Computed values

| compound | space group | theory | G-modulus [GPa] | E [GPa] |
|---|---|---|---|---|
| Hf₂₆Ta₄Mo₂C₁₉N₁₃ | P4/mmm | r2SCAN meta-GGA | 186 | 454 |
| In6WO12 | R-3 | r2SCAN meta-GGA | 70 | 184 |